At the RPBE level, α-WC (remark: not checked against measurements) shows a squared Drude plasma frequency (ħω_p)² along a of 9.68 eV² and a (ħω_p,c)² of 9.35 eV².
According to ωB97M-V//ωB97X-D3(BJ), gaseous Cu(NHMe) (name: (methylamido)copper) has a Cu 4s character of the added electron's orbital in the geometry-optimised anion of 64 %, a N 2p character of the added electron's orbital in the geometry-optimised anion of 10 %, a Cu 3d character of the added electron's orbital in the geometry-optimised anion of 5 %, a contribution from outside the free atoms' occupied shells to the extra electron's orbital in the optimised anion of 17 % and an rms radius of the added electron's orbital at the anion equilibrium geometry of 2.5 Å.
At the RPBE-D3//r2SCAN+rVV10 level, PH3/r-SnO2(110) (clean) (intact molecule, surface coverage 0.78 nm^-2) (remark: not checked against measurements; electrons probably enter the slab's conduction band, so it's sensitive to the cell and method; a lower structure may have been missed; depends on the slab's thickness) shows an adsorption energy E_ads (negative = exothermic) of -1.14 eV.
According to RPBE//r2SCAN+rVV10, the reaction O-H* + Si(OEt)4 → O-Si(OEt)3* + EtOH (first ligand exchange) on hydroxylated m-HfO2(-111), OH_t = 2.3 nm⁻² and OH_br = 2.3 nm⁻² (t = terminal, br = bridging) (1.31 nm² slab cell) (remark: r2SCAN+rVV10 missed its lab check on barriers) has an activation energy with respect to the adsorbed reactant of 0.56 eV, a relative energy of the transition state (zero = separated reactants) of 1.23 eV, a ΔE‡_rev (adsorbed products) of 0.99 eV and an energetic span δE, max(Ej − Ei) with state j after state i, desorption included of 1.23 eV.
According to PBEsol + Boltzmann transport, 4H hexagonal Ag has an a-axis electron mean free path at 295 K, ρλ/ρph of 46.0 nm, a λc at 295 K, electron mean free path from (ρλ)_c/ρph,c of 50.3 nm, a current-weighted average electronic mean free path in the a direction at 295 K of 48.1 nm and a current-weighted electron mean free path along the c axis at 295 K of 51.3 nm.
At the PBE0-D3(BJ) level, gaseous TiI shows an interatomic distance between the central titanium atom and the iodine atom of the ligand of 2.622 Å, an IAO charge on the central Ti of 0.52 e and a Bader charge of the central Ti atom of 0.67 e.
According to binary-encounter-Bethe (BEB) theory on Hartree-Fock orbitals with an ωB97M-V threshold, gaseous triaz (name: the neutral radical of the 1,3-diisopropyltriazenido ligand) (remark: not checked against measurements) has a total electron impact ionisation cross-section at 10 eV of 0.295 Å², a total electron impact ionisation cross-section at 12 eV of 0.670 Å², a total electron impact ionisation cross-section at 15 eV of 1.88 Å², a total electron impact ionisation cross-section at 20 eV of 5.99 Å², a total electron impact ionisation cross-section at 30 eV of 12.7 Å² and a total electron impact ionisation cross-section at 50 eV of 18.8 Å².
At the r2SCAN+rVV10 level, the exposed (001) plane of ZrO2 in the polar orthorhombic Pca21 structure (polar axis c, with water at a chemical potential of -1.5 eV from a free molecule's energy at 0 K, lowest termination found, mean of both sides, with H⁺ taken off on the polarization's positive face and H⁺ added on its negative one) (remark: this method missed its lab check) shows a surface energy of 1.61 J/m².
According to hybrid DFT (HSE06), vacant O site near the junction of GeO2 with the (001) surface of Ge (d = 0.1 Å from interface 2 into a-GeO2, local coordination 2 × Ge) (remark: one site in one model; a metastable level; this method missed its lab check) has a -1/-2 trap level above the germanium valence band edge of 0.63 eV, a (-1/-2) charge transition level below the CBM of Ge of 0.03 eV, a defect level (-1/-2) above EV of a-GeO2 of 3.80 eV and a depth of the (-1/-2) defect level below the conduction band edge of amorphous GeO2 of 1.38 eV.
At the DFT (r2SCAN) level, SiC [F-43m] (under (111)[1-10] shear, all other stress components relaxed) shows a volume strain εV under 21% applied shear strain of -1.0 %, a volume strain εV under 24.5% applied shear strain of -1.5 %, a volume strain εV under 28% applied shear strain of -2.1 %, a volume strain εV under 31.5% applied shear strain of -2.7 %, a volume strain εV under 35% applied shear strain of -3.4 % and a volume strain εV under 38.5% applied shear strain of -4.2 %.
According to rev-vdW-DF2//r2SCAN+rVV10, the etch step *AlF + *F → AlF2(g) (the Al is an adatom, and takes F from the terrace) on (110) surface of RuAl with 4.0 terrace F per nm² (lateral cell area of 1.00 nm²) (remark: not checked against measurements; its electronic state is in doubt; r2SCAN+rVV10's magnetism here may be an artefact; the open-shell product is less sure) has a reaction energy to the separated products of 2.81 eV and a product desorption energy of 3.23 eV.
At the HSE06 (partly with r2SCAN force constants) + T-matrix and Boltzmann transport level, a B substitutional on Mg (BMg) in MgO (off-centre B configuration, q = -1, n_def = 1 × 10^20 cm^-3, phonon–electron scattering omitted) (remark: the same calculation in r2SCAN missed its lab check on dopants that give free carriers; the defect's scattering is probably a little low) shows a ⟨τph-def⁻¹⟩ at 2 THz of 1.1 ns⁻¹, a ⟨τph-def⁻¹⟩ at 3 THz of 7.5 ns⁻¹, a ⟨τph-def⁻¹⟩ at 4 THz of 48 ns⁻¹, a ⟨τph-def⁻¹⟩ at 6 THz of 190 ns⁻¹, a ⟨τph-def⁻¹⟩ at 8 THz of 170 ns⁻¹ and a ⟨τph-def⁻¹⟩ at 12 THz of 220 ns⁻¹.
At the r2SCAN + Landauer transport level, the fcc Cu(111) / L10 TiAl(101) junction (listed from the bottom up, matched at 18:7 surface cells, strained by up to 1%, each crystal's close-packed rows turned from the last one's by 19°) (remark: this method missed its lab check on sharp joins of pure metals; an idealized interface; may not be converged; its magnetic state is unsure) shows a RA product of 1.56 fΩ m², an average probability that an electron coming from the lower Cu is reflected of 67.4 %, a mean reflection probability, electrons incident from upper TiAl of 46.4 % and a Landauer conductance per unit area of 0.3637 ×10¹⁵ S/m².
At the rev-vdW-DF2 level, Al(CH3CH(CH2)CH3)2Cp adsorbed on Al-terminated Al3Ta(110) (remark: this method missed its lab check on binding energies; some starts fell apart, so it may be short-lived) shows an adsorption Gibbs free energy ΔG_ads(T, p) at T = 200 °C and p = 10 Pa, harmonic approximation of 0.43 eV, an adsorption Gibbs free energy ΔG_ads(T, p) at T = 300 °C and p = 10 Pa, harmonic approximation of 0.75 eV and an adsorption Gibbs free energy ΔG_ads(T, p) at T = 400 °C and p = 10 Pa, harmonic approximation of 1.06 eV.
According to DD-r2SCAN, a substitutional Rh dopant (RhSi) in Si (spin state with total moment 1 μB for defect charge 0 and 0 μB for defect charge -1) has a configuration coordinate displacement ΔQ for the 0/-1 transition of 2.28 amu^½ Å and a maximum atomic displacement between charge states 0 and -1 of 0.14 Å.
According to LAK ΔSCF on r2SCAN geometries, an In atom (with a share of the trapped electrons; neighbours O at 2.12, 2.14 and 2.25 Å; nearest metal In at 2.98 Å; 2.99 Å from the defect) at an O vacancy holding one H (charge -1; as H on metal; the missing O was bonded to 1 In, 1 Ga and 1 Zn; nearest metals Ga at 1.8 Å, Zn at 2.1 Å, In at 2.7 Å, In at 3.0 Å and Zn at 3.0 Å) in a-InGaZnO (In:Ga:Zn = 5:1:6) (remark: not checked against measurements; a learned potential made the glass; it may ionize in a larger cell; metals trap two of the electrons, and in HSE06 such forms are almost never as stable as charge +1; includes a lasting rearrangement of the glass; without the cell's charged background, about 0.2 eV higher per unit of positive charge) has a ΔBE(In 3d) relative to the In mean in the defect-free film of -0.34 eV.
At the r2SCAN-D4//ωB97X-D3(BJ) level, gaseous MoH(CO)3⁺ (singlet, cation of: tricarbonylhydridomolybdenum) shows a relative electronic energy of the triplet (singlet = 0) of 0.54 eV.
At the HSE06 ΔSCF on r2SCAN geometries level, an amorphous ternary oxide containing indium and gallium in a mole ratio of 1 to 1 (defect-free quenched configuration #4) (remark: such values missed their lab check; a learned potential made the glass) shows a shift in mean XPS binding energy difference (O 1s − In 3d), referenced to crystalline In2O3 of 0.07 eV and an offset of the mean oxygen 1s minus gallium 2p binding-energy difference from the crystalline beta-Ga2O3 value of -0.27 eV.
At the DFT (r2SCAN) level, a single N-for-O substitution in an amorphous oxide with cation composition In:Ga:Zn = 4:1:1 (O site, original bond lengths 2.02 Å (Zn) and 2.16, 2.16, 2.39 Å (In)) (remark: a learned potential made the glass; not checked against measurements, and a related check on crystals missed; one site in one model) shows a (1+/1−) CTL above the VBM of 0.59 eV.
According to hybrid DFT (HSE06), interstitial H next to interstitial H in theta-Al2O3 [C2/m] (in its lowest form at each charge) (remark: the pair may not be bound; not checked against measurements) has a Fermi level above EV at which the stable charge state changes between 0 and -2, for a hydrostatic volume change of -1.5% of 5.117 eV, a Fermi level above EV at which the stable charge state changes between 0 and -2, for a hydrostatic volume change of +1.5% of 5.029 eV, a defect level E(0/-2) − Ev, (001) biaxial strain of -2% of 5.057 eV, a defect level E(0/-2) − Ev, (001) biaxial strain of +2% of 5.089 eV, a CTL (0/-2) referenced to the valence band edge at -1% strain, uniaxial loading along [100] of 5.073 eV and a CTL (0/-2) referenced to the valence band edge at +1% strain, uniaxial loading along [100] of 5.072 eV.
According to RPBE//r2SCAN+rVV10, the etch step *Zn + *OH + HCl(g) → *Zn-Cl + H2O(g) (HCl turning OH into H2O) on hydroxylated wurtzite ZnO(0001), with 5.6 bridging OH per nm² (lateral cell area of 1.08 nm²) (remark: not checked against measurements; the polar slab has an unscreened field) has an energy of the separated products relative to the separated reactants of -0.92 eV, an energy of reaction at the most favorable site found, from isolated reactants to desorbed products of -1.12 eV, a ΔE from separated reactants to adsorbed products, prior to desorption of -1.57 eV and a product desorption energy of 0.65 eV.
At the ωB97M-V//ωB97X-D3(BJ) level, gaseous As2 (name: diarsenic) shows an As 4p character of the added electron's orbital in the geometry-optimised anion of 97 % and an rms radius of the added electron's orbital at the anion equilibrium geometry of 2.2 Å.
According to r2SCAN+rVV10, Hf0.5Zr0.5O2:Y,Ga (antipolar Pbca, Y = 6.25% of cations, Ga = 6.25% of cations, compensating V_O = 3.12% of O sites) (fully relaxed, single Hf14Zr14Y2Ga2O62 SQS) (remark: not checked against measurements) has a min(apc, bpc, cpc) of 5.028 Å, an intermediate pseudocubic lattice constant of 5.091 Å and a longest edge of the pseudocubic cell of 5.234 Å.
At the HISS level, interstitial O in amorphous In-Zn oxide (In:Zn = 5:1) (at a site where it rests at charge 0 as a peroxide ion, with O bonded to In at 2.12 Å, In at 2.19 Å, and O bonded to In at 2.18 Å, In at 2.42 Å) (remark: a learned potential made the glass; not checked against measurements, and a related check on crystals missed; a single hole may be bound too weakly; one site in one model) shows a (0/1−) CTL below the CBM of -0.13 eV, a (1−/2−) CTL below the CBM of 1.27 eV, an acceptor ionization energy (0/1−) of 3.00 eV and a (1−/2−) CTL above the VBM of 1.60 eV.
According to HSE06 ΔSCF on r2SCAN geometries, an In atom (with a share of the trapped electrons; neighbours O at 2.16, 2.21, 2.32 and 2.33 Å; nearest metal Zn at 2.73 Å; 1.9 Å from the defect) at an O vacancy (charge 0; the missing O was bonded to 2 In, 1 Ga and 1 Zn; nearest metals In at 1.9 Å, Zn at 2.0 Å, Ga at 2.0 Å, In at 2.1 Å and Zn at 3.3 Å) in amorphous InGaZnO4 (remark: not checked against measurements; a learned potential made the glass) has a ΔBE(In 3d) relative to the In mean in the defect-free film of -0.07 eV.
According to rev-vdW-DF2, the reaction 2 CoCp2(g) + 5 Al(CH3)3(g) + 35/2 H2(g) → Co2Al5(s) + 10 C2H4(g) + 15 CH4(g) (remark: this method missed its lab check, putting depositions too far uphill) has an electronic contribution to the reaction energy of -14.51 eV, a Gibbs reaction energy at 200 °C, all gases at 1 bar each of -11.90 eV, a Gibbs reaction energy at 300 °C, all gases at 1 bar each of -11.92 eV and a Gibbs reaction energy at 400 °C, all gases at 1 bar each of -11.85 eV.
At the scalar-relativistic r2SCAN level, an isolated neutral Li–Xe atom pair (energetically lowest electronic state obtained) shows a highest occupied molecular orbital energy at a separation of 0.8 Å of -2.35 eV, a highest occupied molecular orbital energy at a separation of 0.9 Å of -2.55 eV, a highest occupied molecular orbital energy at a separation of 1 Å of -2.76 eV, a highest occupied molecular orbital energy at a separation of 1.1 Å of -2.89 eV, a highest occupied molecular orbital energy at a separation of 1.2 Å of -2.91 eV and a highest occupied molecular orbital energy at a separation of 1.3 Å of -2.86 eV.
At the B3LYP-D4/C-PCM level, the first intermediate in the aqueous cleavage of the Ge-O bond of Ge(OH)3-OSiH3 (a cluster model of SiGe's oxide) by HF (3 further explicit waters, etchant at 1 mol/L, associative path; at this point: adduct) shows a Ge–O(leaving group) distance of 1.884 Å, a Ge-F bond length (entering group) of 1.883 Å and an angle between the newly formed bond and the leaving-group bond of 180 °.
According to ωB97X-D3(BJ), gaseous Cu(OMe)2⁻ (singlet, anion of: dimethoxocopper) has a Hirshfeld charge on Cu of 0.22 e and a net Hirshfeld charge per methoxo group of -0.61 e.
According to DFT-PBEsol, gadolinium-doped Hf0.5Zr0.5O2, monoclinic P21/c polymorph, 6.25% cation-site substitution, 1.56% of O sites vacant as compensation (lattice-matched to the polar phase's (001) plane under -1% biaxial strain, own minimum-energy orientation, cation disorder from a single Hf15Zr15Gd2O63 SQS) (remark: not checked against measurements) has a min(apc, bpc, cpc) of 5.002 Å, an intermediate pseudocubic lattice constant of 5.207 Å and a longest edge of the pseudocubic cell of 5.350 Å.
At the DFT (r2SCAN) level, polar orthorhombic (Pca21) Hf0.5Zr0.5O2 ((001) film at +3% biaxial strain, one quasi-random Hf16Zr16O64 cell, uniform polarization reversal with oxygen crossing the cation planes, through Pbcm) (remark: the same calculation in r2SCAN+rVV10 missed its lab check; real films switch at far lower fields) shows a homogeneous-switching coercive field from the path's steepest slope, forward of 16.1 MV/cm and a homogeneous-switching coercive field from the path's steepest slope, backward of 16.2 MV/cm.
According to PBE0-D3(BJ)//ωB97X-D3(BJ), the electron-induced cleavage of a free Bi(OH)2 molecule into neutral Bi(OH), the OH⁺ fragment ion and 2 outgoing electrons (remark: not checked against measurements) has a thermochemical onset at 0 K of 15.61 eV.